Computed values

La<sub>4</sub>PbSrO<sub>8</sub> [Amm2] by r²SCAN (remark: doubtful: the cell and its end members may not have kept one structure) -> mixing energy relative to SrLa<sub>2</sub>O<sub>4</sub> and PbLa<sub>2</sub>O<sub>4</sub> in the Cmcm structure 0.165 meV/atom